First-principles data

## monoclinic Ca6As2PI3 (C2/m)
GGA-PBEsol results
average distance from P to its 6 nearest neighbors: 2.831 angstrom
average distance from As to its 6 nearest neighbors: 2.884 angstrom